Simulation summary

[r2SCAN] Cu3RuO6(11-20) surface [R-3]: surface energy σ = 0.85 J/m²
[r2SCAN+rVV10] Ag2InBS4 [I-4]: E_f = -0.45 eV/atom
[vdW-DF-cx] GeAs2Se4 [R-3m]: V/N = 22.2 A^3/atom
[r2SCAN0] Mg(BrO3)2·H2O [P21/c]: high-frequency dielectric constant ε_∞ = 2.38, wavenumber of the lowest optical phonon at the Γ point = 37 cm-1, max. Gamma-point phonon frequency (incl. LO/TO splitting) = 3766 cm-1